We ran DFT (r2SCAN) on Zr3Sn5O16 (space group Cmmm) and found that its E$_f$ is -2.54 eV atom⁻¹.
When ScZr$_2$N$_3$ (space group P6$_3$/mmc) is calculated with r2SCAN+rVV10, the E$_f$ is -2.01 eV atom⁻¹.
We ran r2SCAN+rVV10 on Te$_3$Se (space group C2) and found that its E$_f$ is -0.01 eV atom⁻¹.
We ran hybrid DFT (HSE06) on Be$_2$AlPSe$_2$ (space group P6$_3$mc) and found that its E$_f$ is -0.81 eV atom⁻¹.
We ran DFT (r2SCAN) on ordered Cu$_2$Ga$_{2.5}$Al$_{0.5}$ (space group P$\bar{3}$m1) and found that its E$_f$ is -0.06 eV atom⁻¹.
When FeCoPt$_2$ (space group P4/mmm) is calculated with DFT (r2SCAN), the E$_f$ is -0.29 eV atom⁻¹.
We ran DFT (r2SCAN) on ScIr$_3$B (space group Pbam) and found that its E$_f$ is -0.75 eV atom⁻¹.
We ran r2SCAN+rVV10 on Ag7Cd3Ga9Te20 (space group R3) and found that its E$_f$ is -0.31 eV atom⁻¹.